Calculated properties

Q: What does DFT-r2SCAN give for a (01-12)-oriented surface of rhombohedral Sr4Tc5O15 (strontium technetium oxide) (No. 166)?
A: The surface energy γ is 1.14 J/m².